First-principles data

MACE-MPA-0 (machine-learned potential) gives In5AlP5Sb [Pmm2] a ΔEf of -0.2 eV per atom.